First-principles data

compound  system  theory  remark  result
bare silicon (100) surface with p(2×2) buckled dimers  reaction SiMe3(NHSiMe3) → SiMe3* + NHSiMe3* (dissociative adsorption), 1.18 nm² cell  rev-vdW-DF2//r2SCAN+rVV10  r2SCAN+rVV10 missed its lab check on barriers  E(TS) − E(adsorbed reactants) 0.33 eV; transition-state energy relative to the separated reactants -0.72 eV; reverse activation barrier Ea,r 1.72 eV; overall activation energy (maximum energy increase from any state to any later state) 0.33 eV
gaseous RhCp(OH2)  name: aqua(cyclopentadienyl)rhodium  G0W0@ωB97X-D3(BJ)//ωB97X-D3(BJ)  not checked against measurements  binding energy of occupied level 7 counted down from the HOMO, degenerate levels counted once 9.8 eV; binding energy of occupied level 8 counted down from the HOMO, degenerate levels counted once 12.4 eV; binding energy of occupied level 9 counted down from the HOMO, degenerate levels counted once 12.5 eV; binding energy of occupied level 10 counted down from the HOMO, degenerate levels counted once 12.8 eV; binding energy of occupied level 11 counted down from the HOMO, degenerate levels counted once 13.2 eV; binding energy of occupied level 12 counted down from the HOMO, degenerate levels counted once 14.2 eV